Computed values

- bare C54-TiSi2(001), Co atom (in C3CoO3; bonded to 3 C, and to 2 Si and Ti of the surface) of reacted Co(CO)3(NO) (split into C3CoO3 (on Si and Ti), N (on Si and Ti) and O (on Si and Ti)), coverage 0.64 per nm²: PBEsol ΔSCF on r2SCAN+rVV10 geometries (remark: not checked against measurements; the thin slab distorts; the surface is metastable, as it has a lower form; other products may be lower; less sure for a transition metal in a compound) Co 2p3/2 CLS after adding the surface's pre-adsorption work function (ref. Co bonded to N and 3 C in Co(CO)3(NO) gas) -3.89 eV
- adsorbate-free Co(0001), surface Co atom (bonded to 9 Co, and to C of the adsorbate; level with the adsorbate-free surface's top heavy atom; one of 3 alike) beside the adsorbed product of the step AlMe3 → AlMe2* + Me*, 1.19 nm⁻² coverage: r2SCAN ΔSCF on r2SCAN+rVV10 geometries (remark: its lab check passed, but had no case like this; the product may have lower forms; about the mean of a spin-split line) Co 2p3/2 CLS relative to the substrate component -0.07 eV, initial-state part of BE(Co 2p3/2) − BE(substrate Co 2p3/2) -0.10 eV, relaxation contribution to the Co 2p3/2 chemical shift with respect to the substrate peak 0.03 eV